Simulation summary

KNa7Ba4Mg4(PO4)8 (space group P1) by r2SCAN → G 51 GPa, Young's modulus 128 GPa
Bi8Al2CrSi9O36 (space group Pm) by r2SCAN → G 41 GPa, Young's modulus 99 GPa
monoclinic Ni$_5$CdB$_4$ (space group C2/m) by r2SCAN → G 77 GPa, Young's modulus 205 GPa
GdHf16(PN4)(CN2)9N14 (space group P3) by r2SCAN → G 34 GPa, Young's modulus 95 GPa
Li7BiSe2 (space group P63/mmc) by r2SCAN → G 25 GPa, Young's modulus 60 GPa
monoclinic Be$_2$B$_2$O$_5$ (space group C2/c) by r2SCAN → G 37 GPa, Young's modulus 94 GPa
orthorhombic LaTeBr (space group Pnma) by r2SCAN+rVV10 → G 15 GPa, Young's modulus 40 GPa
monoclinic HgCo$_3$Si$_4$O$_{11}$Cl$_2$ (space group Cm) by r2SCAN+U+rVV10 → G 34 GPa, Young's modulus 86 GPa